Computed values

crystal  symmetry  case  functional  remark  result  observed
ScAl$_{2}$As$_{3}$  P$\bar{6}$m2  -  DFT (r2SCAN)  doubtful: it includes the strain energy of another functional's geometry  enthalpy of formation -0.7 eV per atom  -
AgCuNiSn  Pmn21  -  rev-vdW-DF2  -  enthalpy of formation 0.0 eV per atom  -
In$_{2}$B$_{3}$NAs$_{4}$  R3m  -  DFT (PBE)  -  volume per atom 17 Å³ per atom  -
GeSi$_{2}$C$_{2}$Sn  Imm2  -  DFT (PBEsol)  -  N(E) within ~0.2 eV of E$_{F}$ 0.249 states/eV per atom  -
BaSrTi2O6  Cm  +4.5% biaxial strain in the (001) plane  DFT (r2SCAN)  -  low-frequency dielectric constant 33  unstrained Ba0.5Sr0.5TiO3 (alloy, Pm-3m): static permittivity = 1164 (ceramic, 298 K)
CrVBi$_{2}$  P$\bar{3}$m1  -  SCAN  -  N(E) within ~0.2 eV of E$_{F}$ 0.412 states/eV per atom; mean Fermi speed 3.849 10⁵ m/s; spin polarisation of the electronic states near the Fermi level 37.67 %; maximum local spin moment 3.303 μ_B  -
Li$_{4}$CTe$_{6}$O  P$\bar{6}$2m  -  PBE+D4  doubtful  N(E) within ~0.4 eV of E$_{F}$ 0.402 states/eV per atom  -
CaSrNF  R3m  under biaxial strain of -0.5% in the (0001) plane  DFT (PBEsol)  -  unit cell dimension a 3.601 Å; lattice parameter c 17.84 Å; ρ 3.995 g/cm3; mean nearest-neighbor separation 2.489 Å; shortest F nearest-neighbour distance 2.628 Å; largest F–ligand distance in the first coordination shell 2.696 Å  -
ordered Sn$_{0.75}$Si$_{0.25}$  P3m1  under biaxial strain of -1% in the (0001) plane  SCAN  doubtful: so small a gap may close between the k-points  calculated band gap 0.1 eV  -
CoZn  P-6m2  +2.25% biaxial strain in the (0001) plane, other dimensions held  DFT (r2SCAN)  -  net magnetization 0.9 Bohr magnetons per atom  -
Ca$_{2}$ScNbO$_{6}$  P4/mmm  -  PW91  -  volume per atom 13 Å³ per atom  -
AgLaI$_{4}$  Pmc2$_{1}$  -  DFT (LDA)  -  enthalpy of formation -1.3 eV per atom  -